{"compound": "Ca-doped polar orthorhombic Hf₀.₅Zr₀.₅O₂ (Pca2₁) with Ca on 6.25% of cation sites and charge-compensating vacancies on 3.12% of O sites", "system": "(001) layer biaxially strained by -2%, one Hf₁₅Zr₁₅Ca₂O₆₂ quasirandom cell, no configurational averaging", "method": "PBEsol", "remark": "not checked against measurements", "⟨ε^S⟩, static relative permittivity": 23.0, "static dielectric constant normal to the film at fixed strain": 26.3, "mean optical dielectric constant": 5.19, "εa at fixed strain (static, long axis)": 19.9, "εb at fixed strain (static)": 22.9, "polar-axis (c) static dielectric constant, strain-clamped": 26.3}
{"compound": "Si-alloyed BaTiO₃ perovskite with 1 Si on the Ti sublattice per 8 formula units", "system": "stress-free, space group Cm, pseudocubic axes a ≤ b ≤ c, single domain at 0 K and fixed strain", "method": "PBEsol", "remark": "the same calculation in r2SCAN+rVV10 missed its lab check; functionals give different space groups; the cell is polar, so this may be a frozen ferroelectric's response", "mean static dielectric constant ε0": 103, "static k-value in the a direction": 141, "static dielectric tensor component εbb": 141, "static relative permittivity along the c axis": 26.8}
{"compound": "ZrO₂, tetragonal, S.G. P42/nmc, 6.25% of cation sites occupied by Ti", "system": "coherent with the (001) plane of the polar phase at -1% biaxial strain, in its own most stable orientation, one SQS supercell (Zr₃₀Ti₂O₆₄)", "method": "LDA", "remark": "the same calculation in r2SCAN+rVV10 missed its lab check", "⟨ε^S⟩, static relative permittivity": 41.8, "zero-frequency out-of-plane permittivity, strain-clamped, with in-plane fourfold axis": 52.8, "smallest principal component of the clamped static dielectric tensor": 20.9, "intermediate principal component of the static permittivity tensor (clamped)": 49.2, "largest principal static relative permittivity ε^S": 55.1}
{"compound": "perovskite CaTiO₃ with 1 Sc_Ti and 1 Ta_Ti substitutions in 8 formula units", "system": "lowest-energy configuration found, zero stress, space group P1, pseudocubic axes a ≤ b ≤ c, single-domain response at 0 K and constant strain", "method": "PBEsol", "remark": "the same calculation in r2SCAN+rVV10 missed its lab check; the cell is polar, so this may be a frozen ferroelectric's response; r2SCAN+rVV10 overestimates undoped CaTiO3's permittivity", "mean static dielectric constant ε0": 192, "static k-value in the a direction": 191, "static dielectric tensor component εbb": 262, "static relative permittivity along the c axis": 122}
{"compound": "tetragonal (P42/nmc) HfO₂ co-doped with 12.5 at.% La and 12.5 at.% Ta (cation basis)", "system": "zero stress, one Hf₂₄La₄Ta₄O₆₄ special quasirandom structure (SQS)", "method": "r2SCAN+rVV10", "remark": "this method missed its lab check; the tetragonal cell is distorted, and is tetragonal only on average", "⟨ε^S⟩, static relative permittivity": 34.6, "smallest principal component of the clamped static dielectric tensor": 21.6, "intermediate principal component of the static permittivity tensor (clamped)": 38.8, "largest principal static relative permittivity ε^S": 43.5}
{"compound": "Bi-doped polar orthorhombic HfO₂ (Pca2₁) with Bi on 12.5% of cation sites and charge-compensating vacancies on 3.12% of O sites", "system": "zero stress, one Hf₂₈Bi₄O₆₂ special quasirandom structure (SQS)", "method": "PBEsol", "⟨ε^S⟩, static relative permittivity": 25.5, "εa at fixed strain (static, long axis)": 22.8, "εb at fixed strain (static)": 26.6, "polar-axis (c) static dielectric constant, strain-clamped": 27.3}
{"compound": "monoclinic (P21/c) HfO2 with Ca on 3.12% of the cation sites and compensating vacancies on 1.56% of the O sites", "system": "clamped to the polar phase's (001) plane at 0% biaxial strain, in its own lowest orientation, one quasi-random Hf31CaO63 cell", "method": "LDA", "remark": "not checked against measurements", "⟨ε^S⟩, static relative permittivity": 17.2, "static κ normal to the film at fixed strain, long axis out-of-plane, 2-fold axis in-plane": 14.5, "mean optical dielectric constant": 4.94, "smallest principal component of the clamped static dielectric tensor": 14.2, "intermediate principal component of the static permittivity tensor (clamped)": 18.4, "largest principal static relative permittivity ε^S": 19.0}
{"compound": "Ho-doped, O-deficient tetragonal Hf₀.₅Zr₀.₅O₂ (P42/nmc) with Ho on 6.25% of cation sites and compensating vacancies on 1.56% of O sites", "system": "zero stress, one Hf₁₅Zr₁₅Ho₂O₆₃ special quasirandom structure (SQS)", "method": "HSE06", "remark": "the same calculation in r2SCAN+rVV10 missed its lab check", "⟨ε^S⟩, static relative permittivity": 50.7, "smallest principal component of the clamped static dielectric tensor": 20.7, "intermediate principal component of the static permittivity tensor (clamped)": 59.4, "largest principal static relative permittivity ε^S": 72.0}
{"compound": "tetragonal (P42/nmc) Hf0.5Zr0.5O2 with Gd on 18.8% of the cation sites and compensating vacancies on 4.69% of the O sites", "system": "stress-free, one quasi-random Hf13Zr13Gd6O61 cell", "method": "PBEsol", "remark": "the same calculation in r2SCAN+rVV10 missed its lab check; the tetragonal cell is distorted, and is tetragonal only on average; nearer to cubic than to tetragonal", "⟨ε^S⟩, static relative permittivity": 31.1, "smallest principal component of the clamped static dielectric tensor": 28.2, "intermediate principal component of the static permittivity tensor (clamped)": 29.7, "largest principal static relative permittivity ε^S": 35.4}
{"compound": "tetragonal (P42/nmc) HfO₂ co-doped with 6.25 at.% Sc and 6.25 at.% Nb (cation basis)", "system": "zero stress, one Hf₂₈Sc₂Nb₂O₆₄ special quasirandom structure (SQS)", "method": "LDA", "remark": "the same calculation in r2SCAN+rVV10 missed its lab check; the tetragonal cell is distorted, and is tetragonal only on average; the cell is held, and may deform if free; linear only in small fields; functionals disagree widely", "⟨ε^S⟩, static relative permittivity": 48.9, "smallest principal component of the clamped static dielectric tensor": 19.3, "intermediate principal component of the static permittivity tensor (clamped)": 54.8, "largest principal static relative permittivity ε^S": 72.7}
{"compound": "Sr₂ZrO₄ in the Ruddlesden-Popper structure", "system": "(001) film at -2% biaxial strain, space group Pbca, the ideal Ruddlesden-Popper cell's axes a ≤ b, single domain at 0 K and fixed strain", "method": "r2SCAN+rVV10 with PBEsol's Born charges and ε∞", "remark": "not checked against measurements", "mean static dielectric constant ε0": 24.8, "out-of-plane static κ": 14.5, "static k-value in the a direction": 30.0, "static dielectric tensor component εbb": 30.0, "static relative permittivity along the c axis": 14.5}
{"compound": "In-doped, O-deficient tetragonal HfO₂ (P42/nmc) with In on 6.25% of cation sites and compensating vacancies on 1.56% of O sites", "system": "coherent with the (001) plane of the polar phase at 0% biaxial strain, in its own most stable orientation, one SQS supercell (Hf₃₀In₂O₆₃)", "method": "LDA", "remark": "the same calculation in r2SCAN+rVV10 missed its lab check; the tetragonal cell is distorted, and is tetragonal only on average", "⟨ε^S⟩, static relative permittivity": 29.6, "zero-frequency out-of-plane permittivity, strain-clamped, with in-plane fourfold axis": 34.5, "smallest principal component of the clamped static dielectric tensor": 19.9, "intermediate principal component of the static permittivity tensor (clamped)": 33.9, "largest principal static relative permittivity ε^S": 35.2}
{"compound": "Be-doped polar orthorhombic ZrO₂ (Pca2₁) with Be on 9.38% of cation sites and charge-compensating vacancies on 4.69% of O sites", "system": "zero stress, one Zr₂₉Be₃O₆₁ special quasirandom structure (SQS)", "method": "LDA", "remark": "the polar phase is strongly distorted; a more distorted form of the stress-free polar phase is lower", "⟨ε^S⟩, static relative permittivity": 23.0, "εa at fixed strain (static, long axis)": 20.7, "εb at fixed strain (static)": 22.3, "polar-axis (c) static dielectric constant, strain-clamped": 26.0}
{"compound": "Sc-doped polar orthorhombic ZrO₂ (Pca2₁) with Sc on 6.25% of cation sites and charge-compensating vacancies on 1.56% of O sites", "system": "(111) layer biaxially strained by 0%, one Zr₃₀Sc₂O₆₃ quasirandom cell, no configurational averaging", "method": "r²SCAN", "remark": "not checked against measurements", "⟨ε^S⟩, static relative permittivity": 25.6, "static dielectric constant normal to the film at fixed strain": 25.2, "mean optical dielectric constant": 4.98, "εa at fixed strain (static, long axis)": 21.6, "εb at fixed strain (static)": 27.1, "polar-axis (c) static dielectric constant, strain-clamped": 28.3}
{"compound": "Ga-doped, O-deficient tetragonal ZrO₂ (P42/nmc) with Ga on 6.25% of cation sites and compensating vacancies on 1.56% of O sites", "system": "coherent with the (001) plane of the polar phase at 0% biaxial strain, in its own most stable orientation, one SQS supercell (Zr₃₀Ga₂O₆₃)", "method": "PBEsol", "remark": "the same calculation in r2SCAN+rVV10 missed its lab check", "⟨ε^S⟩, static relative permittivity": 46.5, "zero-frequency out-of-plane permittivity, strain-clamped, with in-plane fourfold axis": 60.2, "smallest principal component of the clamped static dielectric tensor": 19.9, "intermediate principal component of the static permittivity tensor (clamped)": 58.6, "largest principal static relative permittivity ε^S": 61.2}
{"compound": "Ga-doped, O-deficient tetragonal Hf₀.₅Zr₀.₅O₂ (P42/nmc) with Ga on 6.25% of cation sites and compensating vacancies on 1.56% of O sites", "system": "coherent with the (111) plane of the polar phase at +1% biaxial strain, in its own most stable orientation, one SQS supercell (Hf₁₅Zr₁₅Ga₂O₆₃)", "method": "r²SCAN", "remark": "the same calculation in r2SCAN+rVV10 missed its lab check; the tetragonal cell is distorted, and is tetragonal only on average", "⟨ε^S⟩, static relative permittivity": 36.8, "out-of-plane static permittivity at fixed strain, fourfold axis about 55° from the film normal": 33.4, "smallest principal component of the clamped static dielectric tensor": 19.4, "intermediate principal component of the static permittivity tensor (clamped)": 42.1, "largest principal static relative permittivity ε^S": 49.0}
{"compound": "Ba-doped polar orthorhombic Hf₀.₅Zr₀.₅O₂ (Pca2₁) with Ba on 3.12% of cation sites and charge-compensating vacancies on 1.56% of O sites", "system": "(001) layer biaxially strained by -2%, one Zr₁₆Hf₁₅BaO₆₃ quasirandom cell, no configurational averaging", "method": "r2SCAN+rVV10", "remark": "not checked against measurements", "⟨ε^S⟩, static relative permittivity": 21.8, "static dielectric constant normal to the film at fixed strain": 24.3, "mean optical dielectric constant": 4.89, "εa at fixed strain (static, long axis)": 19.1, "εb at fixed strain (static)": 22.0, "polar-axis (c) static dielectric constant, strain-clamped": 24.3}
{"compound": "tetragonal (P42/nmc) Hf₀.₅Zr₀.₅O₂ co-doped with 9.38 at.% Ga and 9.38 at.% V (cation basis)", "system": "zero stress, one Hf₁₃Zr₁₃Ga₃V₃O₆₄ special quasirandom structure (SQS)", "method": "r²SCAN", "remark": "the same calculation in r2SCAN+rVV10 missed its lab check; the tetragonal cell is distorted, and is tetragonal only on average", "⟨ε^S⟩, static relative permittivity": 29.3, "smallest principal component of the clamped static dielectric tensor": 18.3, "intermediate principal component of the static permittivity tensor (clamped)": 29.9, "largest principal static relative permittivity ε^S": 39.7}
{"compound": "Co-doped polar orthorhombic Hf₀.₅Zr₀.₅O₂ (Pca2₁) with Co on 6.25% of cation sites and charge-compensating vacancies on 3.12% of O sites", "system": "zero stress, one Hf₁₅Zr₁₅Co₂O₆₂ special quasirandom structure (SQS)", "method": "r2SCAN+rVV10", "⟨ε^S⟩, static relative permittivity": 23.0, "εa at fixed strain (static, long axis)": 19.9, "εb at fixed strain (static)": 23.9, "polar-axis (c) static dielectric constant, strain-clamped": 25.3}
{"compound": "La-doped polar orthorhombic ZrO₂ (Pca2₁) with La on 6.25% of cation sites and charge-compensating vacancies on 1.56% of O sites", "system": "(001) layer biaxially strained by -2%, one Zr₃₀La₂O₆₃ quasirandom cell, no configurational averaging", "method": "r2SCAN+rVV10", "remark": "not checked against measurements", "⟨ε^S⟩, static relative permittivity": 26.0, "static dielectric constant normal to the film at fixed strain": 32.2, "mean optical dielectric constant": 5.03, "εa at fixed strain (static, long axis)": 21.0, "εb at fixed strain (static)": 24.8, "polar-axis (c) static dielectric constant, strain-clamped": 32.2}
{"compound": "polar orthorhombic (Pca21) Hf0.5Zr0.5O2 with Ga on 6.25% of the cation sites and F on 3.12% of the anion sites", "system": "stress-free, one quasi-random Hf15Zr15Ga2O62F2 cell", "method": "HSE06", "⟨ε^S⟩, static relative permittivity": 22.8, "εa at fixed strain (static, long axis)": 19.5, "εb at fixed strain (static)": 24.4, "polar-axis (c) static dielectric constant, strain-clamped": 24.4}
{"compound": "polar orthorhombic (Pca21) ZrO₂", "system": "film orientation (011), biaxial strain ε = +2%", "method": "r²SCAN", "remark": "not checked against measurements", "⟨ε^S⟩, static relative permittivity": 28.4, "static dielectric constant normal to the film at fixed strain": 30.0, "mean optical dielectric constant": 5.02, "εa at fixed strain (static, long axis)": 22.8, "εb at fixed strain (static)": 30.7, "polar-axis (c) static dielectric constant, strain-clamped": 31.6}
{"compound": "tetragonal (P42/nmc) ZrO2 with Er on 12.5% of the cation sites and compensating vacancies on 3.12% of the O sites", "system": "stress-free, one quasi-random Zr28Er4O62 cell", "method": "HSE06", "remark": "the same calculation in r2SCAN+rVV10 missed its lab check", "⟨ε^S⟩, static relative permittivity": 33.9, "smallest principal component of the clamped static dielectric tensor": 30.5, "intermediate principal component of the static permittivity tensor (clamped)": 33.8, "largest principal static relative permittivity ε^S": 37.5}
{"compound": "Ti-doped monoclinic ZrO₂ (P21/c) with 12.5% of cation sites substituted", "system": "coherent with the (111) plane of the polar phase at 0% biaxial strain, in its own most stable orientation, one SQS supercell (Zr₂₈Ti₄O₆₄)", "method": "PBEsol", "remark": "not checked against measurements; the monoclinic phase is strongly distorted", "⟨ε^S⟩, static relative permittivity": 31.0, "static permittivity normal to the film at fixed strain, with its long axis at about 55° to the film's normal, its twofold axis at about 55° to the film's normal and the normal within its acute angle": 28.4, "mean optical dielectric constant": 5.50, "smallest principal component of the clamped static dielectric tensor": 19.6, "intermediate principal component of the static permittivity tensor (clamped)": 31.4, "largest principal static relative permittivity ε^S": 41.9}
{"compound": "perovskite SrHfO₃ with 1 Sr replaced by La and 1 O by N in a supercell of 8 formula units", "system": "minimum-energy configuration among those sampled, fully optimized, Pm symmetry, a ≤ b ≤ c in pseudocubic notation, monodomain, clamped-cell response at 0 K", "method": "r2SCAN+rVV10 with PBEsol's Born charges and ε∞", "remark": "this method missed its lab check", "mean static dielectric constant ε0": 29.3, "static k-value in the a direction": 29.0, "static dielectric tensor component εbb": 28.8, "static relative permittivity along the c axis": 30.2}
{"compound": "Zn-doped, O-deficient tetragonal ZrO₂ (P42/nmc) with Zn on 3.12% of cation sites and compensating vacancies on 1.56% of O sites", "system": "coherent with the (111) plane of the polar phase at -2% biaxial strain, in its own most stable orientation, one SQS supercell (Zr₃₁ZnO₆₃)", "method": "PBEsol", "remark": "the same calculation in r2SCAN+rVV10 missed its lab check", "⟨ε^S⟩, static relative permittivity": 46.0, "out-of-plane static permittivity at fixed strain, fourfold axis about 55° from the film normal": 59.9, "smallest principal component of the clamped static dielectric tensor": 20.2, "intermediate principal component of the static permittivity tensor (clamped)": 42.0, "largest principal static relative permittivity ε^S": 75.7}
{"compound": "tetragonal (P42/nmc) ZrO2 with Gd on 6.25% of the cation sites and Ta on 6.25% of the cation sites", "system": "stress-free, one quasi-random Zr28Gd2Ta2O64 cell", "method": "LDA", "remark": "the same calculation in r2SCAN+rVV10 missed its lab check", "⟨ε^S⟩, static relative permittivity": 46.9, "smallest principal component of the clamped static dielectric tensor": 26.3, "intermediate principal component of the static permittivity tensor (clamped)": 47.2, "largest principal static relative permittivity ε^S": 67.2}
{"compound": "Gd-doped polar orthorhombic Hf₀.₅Zr₀.₅O₂ (Pca2₁) with Gd on 6.25% of cation sites and charge-compensating vacancies on 1.56% of O sites", "system": "(111) layer biaxially strained by -3%, one Hf₁₅Zr₁₅Gd₂O₆₃ quasirandom cell, no configurational averaging", "method": "r2SCAN+rVV10", "remark": "not checked against measurements", "⟨ε^S⟩, static relative permittivity": 22.9, "static dielectric constant normal to the film at fixed strain": 23.8, "mean optical dielectric constant": 4.85, "εa at fixed strain (static, long axis)": 19.2, "εb at fixed strain (static)": 22.9, "polar-axis (c) static dielectric constant, strain-clamped": 26.6}
{"compound": "vacancy-compensated Gd-doped ZrO₂ (monoclinic, P21/c) with 18.8% Gd on cation sites and 4.69% vacancies on O sites", "system": "zero stress, one Zr₂₆Gd₆O₆₁ special quasirandom structure (SQS)", "method": "r²SCAN", "⟨ε^S⟩, static relative permittivity": 19.6, "smallest principal component of the clamped static dielectric tensor": 17.2, "intermediate principal component of the static permittivity tensor (clamped)": 20.2, "largest principal static relative permittivity ε^S": 21.3}
{"compound": "HfO₂ in the monoclinic P21/c phase, Nb substituting on 6.25% of cation sites and N on 3.12% of anion sites", "system": "zero stress, one Hf₃₀Nb₂O₆₂N₂ special quasirandom structure (SQS)", "method": "LDA", "⟨ε^S⟩, static relative permittivity": 18.4, "smallest principal component of the clamped static dielectric tensor": 14.7, "intermediate principal component of the static permittivity tensor (clamped)": 19.5, "largest principal static relative permittivity ε^S": 21.0}
{"compound": "Si-doped t-ZrO₂ (P42/nmc) with 3.12% cation substitution and 1.56% of O sites vacant, the vacancies left uncompensated", "system": "zero stress, one Zr₃₁SiO₆₃ special quasirandom structure (SQS)", "method": "PBEsol", "remark": "the same calculation in r2SCAN+rVV10 missed its lab check", "⟨ε^S⟩, static relative permittivity": 42.5, "smallest principal component of the clamped static dielectric tensor": 22.3, "intermediate principal component of the static permittivity tensor (clamped)": 50.9, "largest principal static relative permittivity ε^S": 54.2}
{"compound": "Gd-doped, O-deficient tetragonal HfO₂ (P42/nmc) with Gd on 6.25% of cation sites and compensating vacancies on 1.56% of O sites", "system": "coherent with the (111) plane of the polar phase at +1% biaxial strain, in its own most stable orientation, one SQS supercell (Hf₃₀Gd₂O₆₃)", "method": "PBEsol", "remark": "the same calculation in r2SCAN+rVV10 missed its lab check; the tetragonal cell is distorted, and is tetragonal only on average", "⟨ε^S⟩, static relative permittivity": 31.0, "out-of-plane static permittivity at fixed strain, fourfold axis about 55° from the film normal": 28.0, "smallest principal component of the clamped static dielectric tensor": 20.8, "intermediate principal component of the static permittivity tensor (clamped)": 32.4, "largest principal static relative permittivity ε^S": 39.8}